DFT results

HSE06+D3 gives chalcopyrite zinc germanium arsenide a net moment of 0.00 μB/atom.
hybrid DFT (HSE06) predicts that HgInAsSe (R3m) has a net moment of 0.00 μB/atom.
DFT (r2SCAN) gives Ni7O8 (Fm-3m) a net moment of 0.00 μB/atom.
r2SCAN+D4 gives Bi2AsS2 (P-1) a net moment of 0.00 μB/atom.
DFT (r2SCAN) predicts that Y16Bi15RuO48 (P1) (remark: the magnetic order is undecided) has a net moment of 0.01 μB/atom.
DFT (r2SCAN) predicts that ThCu2Si2 (I4/mmm) has a net moment of 0.00 μB/atom.
r2SCAN+rVV10 gives Ga2Se5 (C2) a net moment of 0.00 μB/atom.
PBE0 gives Ca4Al2Si2O11 (C2) a net moment of 0.00 μB/atom.
DFT (r2SCAN) gives Ti2AlSi3 (Amm2) a net moment of 0.00 μB/atom.
DFT (r2SCAN) gives Rb24La7VSb16O48 (P-3m1) (remark: the magnetic order is undecided) a net moment of 0.02 μB/atom.
rev-vdW-DF2 gives Ga2GeTe (I-42d) a net moment of 0.00 μB/atom.
DFT (r2SCAN) gives NbCo6Al5 (Cmmm) a net moment of 0.00 μB/atom.